Calculated properties

We ran harmonic transition-state theory on RPBE//rev-vdW-DF2 on the dissociation of adsorbed TiNI into adsorbed TiN and I on N/Ti-terminated TiN(100) (remark: no saddle was found on the path) and found that its decadic logarithm of the forward rate coefficient in s⁻¹ at 200 °C is 1.1, its decadic logarithm of the forward rate coefficient in s⁻¹ at 300 °C is 3.3, its decadic logarithm of the forward rate coefficient in s⁻¹ at 400 °C is 4.8 and its log10 of the reverse reaction rate per site in s⁻¹ at unit coverages and 300 °C is 11.9.
When the bond-breaking step MoO2Cl2* → MoO2Cl* + chlorine adatom on molybdenum (110) with a preadsorbed CH3 density of 3.6 nm⁻² (slab area 1.12 × 10⁻¹⁴ cm² per cell) is calculated with harmonic transition-state theory on rev-vdW-DF2 (remark: this method missed its lab check on clean surfaces' barriers; may be too fast, as any rise to the separated fragments isn't counted), the decadic logarithm of the forward rate coefficient in s⁻¹ at 200 °C is 9.4, the decadic logarithm of the forward rate coefficient in s⁻¹ at 300 °C is 9.9, the decadic logarithm of the forward rate coefficient in s⁻¹ at 400 °C is 10.3 and the common logarithm of the reaction probability per surface collision from the gas phase at 300 °C, layer blocking not included is 0.0.
We ran harmonic transition-state theory on rev-vdW-DF2 on the reaction TaI3* → TaI2* + I* on N-terminated ε-TaN(10-11) (remark: this method missed its lab check on barriers) and found that its decadic logarithm of the forward rate coefficient in s⁻¹ at 200 °C is 12.0, its decadic logarithm of the forward rate coefficient in s⁻¹ at 300 °C is 12.0, its decadic logarithm of the forward rate coefficient in s⁻¹ at 400 °C is 12.1 and its log10 of the reverse reaction rate per site in s⁻¹ at unit coverages and 300 °C is 10.4.
When the elementary step *Ir(CH3C(O)CC(CH3)O)(acac) → *Ir(acac) + *CH3C(O)CC(CH3)O over Ir(111) (acac: acetylacetonate) is calculated with harmonic transition-state theory on r2SCAN+rVV10//rev-vdW-DF2 (remark: the same calculation in rev-vdW-DF2 missed its lab check on barriers), the decadic logarithm of the forward rate coefficient in s⁻¹ at 200 °C is 4.0, the decadic logarithm of the forward rate coefficient in s⁻¹ at 300 °C is 5.8, the decadic logarithm of the forward rate coefficient in s⁻¹ at 400 °C is 7.1 and the log10 of the reverse reaction rate per site in s⁻¹ at unit coverages and 300 °C is 6.0.
We ran harmonic transition-state theory on r2SCAN+rVV10//rev-vdW-DF2 on the elementary step TiI4* → TiI3* + I* on the Si termination of C54-TiSi2(111) at 8.8 nm⁻² Si precoverage (slab area 1.36 × 10⁻¹⁴ cm² per cell) (remark: the same calculation in rev-vdW-DF2 missed its lab check on clean surfaces' barriers; may be too fast, as any rise to the separated fragments isn't counted) and found that its decadic logarithm of the forward rate coefficient in s⁻¹ at 200 °C is 10.9, its decadic logarithm of the forward rate coefficient in s⁻¹ at 300 °C is 11.1, its decadic logarithm of the forward rate coefficient in s⁻¹ at 400 °C is 11.3 and its log10 of the reactive sticking coefficient at 300 °C is 0.0.
When the bond scission of adsorbed CH3C(CH3)C(CH3)CH3 that gives CH3C(CH2)C(CH3)CH3* and H* on ruthenium (10-15) is calculated with harmonic transition-state theory on optB88-vdW//rev-vdW-DF2 (remark: the same calculation in rev-vdW-DF2 missed its lab check on barriers), the decadic logarithm of the forward rate coefficient in s⁻¹ at 200 °C is 11.1, the decadic logarithm of the forward rate coefficient in s⁻¹ at 300 °C is 11.4, the decadic logarithm of the forward rate coefficient in s⁻¹ at 400 °C is 11.7, the log10 of the reverse reaction rate per site in s⁻¹ at unit coverages and 300 °C is 6.5 and the log10 of the reactive sticking coefficient at 300 °C is 0.0.
When the dissociation of RhO(hfac)* into RhO* and hfac* on Rh(211) (hfac: hexafluoroacetylacetonate) is calculated with harmonic transition-state theory on RPBE//rev-vdW-DF2 (remark: the barrier may be too low, as DFT didn't follow the whole path; the saddle is mainly another motion than the bond's breaking), the decadic logarithm of the forward rate coefficient in s⁻¹ at 200 °C is 11.2, the decadic logarithm of the forward rate coefficient in s⁻¹ at 300 °C is 11.6, the decadic logarithm of the forward rate coefficient in s⁻¹ at 400 °C is 11.9 and the log10 of the reverse reaction rate per site in s⁻¹ at unit coverages and 300 °C is 11.7.
We ran harmonic transition-state theory on RPBE//rev-vdW-DF2 on SiH3CH3(ads) → SiH2CH3(ads) + H(ads) on Si-terminated IrSi(011) (axes b < a < c) (remark: the saddle has no imaginary mode on a rigid slab; it probably has a faster way to split; the saddle is mainly another motion than the bond's breaking; the reactant is unbound in this method, so this means little) and found that its decadic logarithm of the forward rate coefficient in s⁻¹ at 200 °C is 11.3, its decadic logarithm of the forward rate coefficient in s⁻¹ at 300 °C is 11.5 and its decadic logarithm of the forward rate coefficient in s⁻¹ at 400 °C is 11.6.
When loss of one O atom from adsorbed HCHO to the surface, forming CH2* and O*, on Si-terminated TaSi2(10-12) is calculated with harmonic transition-state theory on RPBE//rev-vdW-DF2 (remark: the surface itself rearranges), the decadic logarithm of the forward rate coefficient in s⁻¹ at 200 °C is 5.2, the decadic logarithm of the forward rate coefficient in s⁻¹ at 300 °C is 6.6, the decadic logarithm of the forward rate coefficient in s⁻¹ at 400 °C is 7.6, the log10 of the reverse reaction rate per site in s⁻¹ at unit coverages and 300 °C is -4.9 and the log10 of the reactive sticking coefficient at 300 °C is -1.8.
When the reaction Ir(cyclo[C(CHCH3)CHCHCHCH])(cod)* → Ir(cod)* + cyclo[C(CHCH3)CHCHCHCH]* on Al/Ir-terminated IrAl(110) (cod: 1,5-cyclooctadiene) is calculated with harmonic transition-state theory on RPBE//rev-vdW-DF2, the decadic logarithm of the forward rate coefficient in s⁻¹ at 200 °C is 12.9, the decadic logarithm of the forward rate coefficient in s⁻¹ at 300 °C is 13.0, the decadic logarithm of the forward rate coefficient in s⁻¹ at 400 °C is 13.1 and the log10 of the reverse reaction rate per site in s⁻¹ at unit coverages and 300 °C is -1.3.
When the surface reaction CH2C* → CHC* + H* on the Si-terminated MnP-type RhSi(011) surface (axes b < a < c) is calculated with harmonic transition-state theory on rev-vdW-DF2 (remark: this method missed its lab check on barriers), the decadic logarithm of the forward rate coefficient in s⁻¹ at 200 °C is 2.2, the decadic logarithm of the forward rate coefficient in s⁻¹ at 300 °C is 4.1, the decadic logarithm of the forward rate coefficient in s⁻¹ at 400 °C is 5.4 and the log10 of the reverse reaction rate per site in s⁻¹ at unit coverages and 300 °C is 5.3.
We ran harmonic transition-state theory on r2SCAN+rVV10//rev-vdW-DF2 on the reaction AlCpI* → AlI* + (Cp)* on Al/Ni-terminated NiAl(110) (remark: the same calculation in rev-vdW-DF2 missed its lab check on barriers; the saddle has no imaginary mode on a rigid slab) and found that its decadic logarithm of the forward rate coefficient in s⁻¹ at 200 °C is 6.4, its decadic logarithm of the forward rate coefficient in s⁻¹ at 300 °C is 7.3, its decadic logarithm of the forward rate coefficient in s⁻¹ at 400 °C is 7.9 and its log10 of the reverse reaction rate per site in s⁻¹ at unit coverages and 300 °C is 8.1.
We ran harmonic transition-state theory on r2SCAN+rVV10//rev-vdW-DF2 on Cl transfer from adsorbed Al(CH3CH(CH2)CH3)3Cl to the Al-terminated RuAl(100) surface to leave adsorbed Al(CH3CH(CH2)CH3)3 (remark: the same calculation in rev-vdW-DF2 missed its lab check on barriers) and found that its decadic logarithm of the forward rate coefficient in s⁻¹ at 200 °C is 2.9, its decadic logarithm of the forward rate coefficient in s⁻¹ at 300 °C is 4.8, its decadic logarithm of the forward rate coefficient in s⁻¹ at 400 °C is 6.0 and its log10 of the reverse reaction rate per site in s⁻¹ at unit coverages and 300 °C is 5.4.
When the elementary step COOH* + * → CO* + OH* on Ni(111) is calculated with harmonic transition-state theory on rev-vdW-DF2 (remark: this method missed its lab check on barriers), the decadic logarithm of the forward rate coefficient in s⁻¹ at 200 °C is 9.2, the decadic logarithm of the forward rate coefficient in s⁻¹ at 300 °C is 10.0, the decadic logarithm of the forward rate coefficient in s⁻¹ at 400 °C is 10.5 and the log10 of the reverse reaction rate per site in s⁻¹ at unit coverages and 300 °C is 0.1.
When the dissociation of adsorbed Ti(N(CH3)2) into adsorbed Ti and adsorbed N(CH3)2 on Si/Ti-terminated Ti5Si3(0001) is calculated with harmonic transition-state theory on optB88-vdW//rev-vdW-DF2 (remark: the same calculation in rev-vdW-DF2 missed its lab check on barriers; the program warned about an electronic state), the decadic logarithm of the forward rate coefficient in s⁻¹ at 200 °C is 6.0, the decadic logarithm of the forward rate coefficient in s⁻¹ at 300 °C is 7.2, the decadic logarithm of the forward rate coefficient in s⁻¹ at 400 °C is 8.1 and the log10 of the reverse reaction rate per site in s⁻¹ at unit coverages and 300 °C is 7.8.
We ran harmonic transition-state theory on r2SCAN+rVV10//rev-vdW-DF2 on the reaction MoBr4* + SiCl3* → MoBr3* + SiBrCl3* on Mo/Si-terminated tetragonal MoSi2(110) (remark: the same calculation in rev-vdW-DF2 missed its lab check on barriers; close to its periodic image, so may depend on the cell's size; a much lower path may exist) and found that its 200 °C forward rate constant per site at unit coverages, log10(k/s⁻¹) is -2.4, its 300 °C forward rate constant per site at unit coverages, log10(k/s⁻¹) is 0.2, its 400 °C forward rate constant per site at unit coverages, log10(k/s⁻¹) is 2.1 and its log10 of the reverse reaction rate per site in s⁻¹ at unit coverages and 300 °C is 8.6.
We ran harmonic transition-state theory on rev-vdW-DF2 on the reaction Al(CH3)3Cl* → Al(CH3)2Cl* + CH3* on Al-terminated Al3Ti(110) (remark: this method missed its lab check on barriers) and found that its decadic logarithm of the forward rate coefficient in s⁻¹ at 200 °C is 8.6, its decadic logarithm of the forward rate coefficient in s⁻¹ at 300 °C is 9.1 and its decadic logarithm of the forward rate coefficient in s⁻¹ at 400 °C is 9.5.
We ran harmonic transition-state theory on r2SCAN+rVV10//rev-vdW-DF2 on the reaction Mo((CH3)3CN)(N(CH3)2)* → Mo((CH3)3CN)* + N(CH3)2* on Si-terminated Mo5Si3(110) (remark: the same calculation in rev-vdW-DF2 missed its lab check on barriers; a ligand is bound by another atom than usual; the barrier may be too low, as DFT didn't follow the whole path) and found that its decadic logarithm of the forward rate coefficient in s⁻¹ at 200 °C is 3.5, its decadic logarithm of the forward rate coefficient in s⁻¹ at 300 °C is 5.3 and its decadic logarithm of the forward rate coefficient in s⁻¹ at 400 °C is 6.6.
When the reaction cyclo[CH(SiH2)CHCHCHCH]* → cyclo[CH(SiH)CHCHCHCH]* + H* on Ni-terminated δ-Ni2Si(100) (axes b < a < c) is calculated with harmonic transition-state theory on optB88-vdW//rev-vdW-DF2 (remark: the same calculation in rev-vdW-DF2 missed its lab check on barriers), the decadic logarithm of the forward rate coefficient in s⁻¹ at 200 °C is 10.6, the decadic logarithm of the forward rate coefficient in s⁻¹ at 300 °C is 11.2, the decadic logarithm of the forward rate coefficient in s⁻¹ at 400 °C is 11.5 and the log10 of the reverse reaction rate per site in s⁻¹ at unit coverages and 300 °C is 12.0.
When the reaction Mo(CH3NCH2)(N(CH3)2)* → Mo(N(CH3)2)* + CH3NCH2* on Mo/N-terminated β-Mo2N(001) is calculated with harmonic transition-state theory on rev-vdW-DF2 (remark: this method missed its lab check on barriers; the saddle has no imaginary mode on a rigid slab), the decadic logarithm of the forward rate coefficient in s⁻¹ at 200 °C is -0.4, the decadic logarithm of the forward rate coefficient in s⁻¹ at 300 °C is 2.0, the decadic logarithm of the forward rate coefficient in s⁻¹ at 400 °C is 3.7 and the log10 of the reverse reaction rate per site in s⁻¹ at unit coverages and 300 °C is 6.7.
When the reaction Al(CH3CH(CH2)CH3)3Cl* + Ta(CH3)3Cl* → Al(CH3CH(CH2)CH3)2Cl* + Ta(CH3CH(CH2)CH3)(CH3)3Cl* on Al-terminated Al3Ta(110) is calculated with harmonic transition-state theory on optB88-vdW//rev-vdW-DF2 (remark: the same calculation in rev-vdW-DF2 missed its lab check on barriers), the 200 °C forward rate constant per site at unit coverages, log10(k/s⁻¹) is -15.0, the 300 °C forward rate constant per site at unit coverages, log10(k/s⁻¹) is -10.4 and the 400 °C forward rate constant per site at unit coverages, log10(k/s⁻¹) is -7.1.
When SiClN(CH3)2* → N(CH3)2* + SiCl* on Si-terminated CoSi2(111) is calculated with harmonic transition-state theory on optB88-vdW//rev-vdW-DF2 (remark: the same calculation in rev-vdW-DF2 missed its lab check on barriers), the decadic logarithm of the forward rate coefficient in s⁻¹ at 200 °C is 7.0, the decadic logarithm of the forward rate coefficient in s⁻¹ at 300 °C is 8.0, the decadic logarithm of the forward rate coefficient in s⁻¹ at 400 °C is 8.8 and the log10 of the reverse reaction rate per site in s⁻¹ at unit coverages and 300 °C is 10.4.
When the bond scission of adsorbed CH2C(N)CH2O that gives CH2C(N)CHO* and H* on copper (111) is calculated with harmonic transition-state theory on r2SCAN+rVV10//rev-vdW-DF2 (remark: the same calculation in rev-vdW-DF2 missed its lab check on barriers), the decadic logarithm of the forward rate coefficient in s⁻¹ at 200 °C is 4.0, the decadic logarithm of the forward rate coefficient in s⁻¹ at 300 °C is 5.7, the decadic logarithm of the forward rate coefficient in s⁻¹ at 400 °C is 6.8 and the log10 of the reverse reaction rate per site in s⁻¹ at unit coverages and 300 °C is 5.3.
We ran harmonic transition-state theory on RPBE//rev-vdW-DF2 on the reaction HfI3* → HfI2* + I* on Si-terminated HfSi(210) (axes b < c < a) and found that its decadic logarithm of the forward rate coefficient in s⁻¹ at 200 °C is 7.5, its decadic logarithm of the forward rate coefficient in s⁻¹ at 300 °C is 8.4, its decadic logarithm of the forward rate coefficient in s⁻¹ at 400 °C is 9.0 and its log10 of the reverse reaction rate per site in s⁻¹ at unit coverages and 300 °C is 11.6.